TiHf2S6, neutral Hf-on-Ti antisite in a sheet, 36-atom cell | DFT-PBE | E_vac − E_VBM 6.22 eV
hexagonal HCdOCl (No. 186), (11-20) surface, 7.3 Å film | DFT-PBEsol | electron affinity 4.18 eV
HfZr (R-3m) | PET-MAD-S 1.6 (machine-learned potential) | ΔHf 0.06 eV atom⁻¹
monoclinic FeCo (No. 11), (010) surface, 5.9 Å film | DFT-PBEsol | magnetization M 2.26 Bohr magnetons per atom
CrB-type strontium monosilicide, (001) surface, 6.1 Å film | DFT-PBEsol | calculated E_gap 0.00 eV
orthorhombic Hg2Cd5SeTe6 (No. 44) | DFT-r2SCAN | unit-cell parameter a 4.602 angstrom | b-axis length 32.19 angstrom | c-axis length 6.489 angstrom
K2Te (Fm-3m) | DFT-PBE | ΔHf -1.03 eV atom⁻¹
HfSeTe, sheet | DFT-PBE | E_vac − EF 4.73 eV
tetragonal Fe2BaS4 (No. 87), (100) surface, 10.9 Å film | DFT-r2SCAN (remark: doubtful: it includes the strain energy of another functional's geometry) | surface energy 0.26 J m⁻²
monoclinic AlGaIn2N4 (No. 6), neutral vacant Ga site, 32-atom cell | PBE+D3(BJ) | net spin magnetic moment per cell 3 μB | largest local magnetic moment (spin contribution) 0.578 μB
orthorhombic Al6TaTi (No. 65), Mg at the Ti position, 1 in 4 | DFT-PBEsol | substitutional energy 2.11 eV
monoclinic Mg2Sr2Ba2P3Cl3 (No. 8) | WC (remark: doubtful: it includes the strain energy of another functional's geometry) | mixing enthalpy with respect to C2/m Ba4Mg2P3Cl3 and C2/m Sr4Mg2P3Cl3 1.844 meV/atom